Computed values

Formula	Symmetry	Case	Theory	Remark	Nb-N bond length (most elongated bond of this type) under a tensile strain of 10.6% [Å]	Nb-N bond length (most elongated bond of this type) under a tensile strain of 11.2% [Å]	Nb-N bond length (most elongated bond of this type) under a tensile strain of 12.5% [Å]	Nb-N bond length (most elongated bond of this type) under a tensile strain of 15% [Å]	Nb-N bond length (most elongated bond of this type) under a tensile strain of 17.5% [Å]	Nb-N bond length (most elongated bond of this type) under a tensile strain of 20% [Å]
NbN	Fm-3m	under a constant hydrostatic pressure of 8 GPa, in tension along [111], other stresses relaxed, stress and strain counted from the hydrostatic state	r2SCAN	in r2SCAN the structure is unstable, or nearly so, even before it's strained	2.213	2.214	2.218	2.228	2.240	2.254